Computed values

- α-trisilicon tetranitride, yttrium-on-silicon substitution (YSi), on the 6c site with 4 N neighbours at a mean 1.74 Å: DFT-r2SCAN (remark: this charge state isn't settled) closest yttrium–nitrogen distance, charge state +3 2.20 angstrom, displacement of Y from the lattice site in charge state +3 2.13 angstrom
- ScAl7N8 (Cm), yttrium-on-aluminum substitution (YAl), an ordered alloy, on the 2a site with 4 N neighbours at a mean 1.91 Å: DFT-r2SCAN (remark: this charge state isn't settled) closest yttrium–nitrogen distance, charge state +1 2.16 angstrom, displacement of Y from the lattice site in charge state +1 0.14 angstrom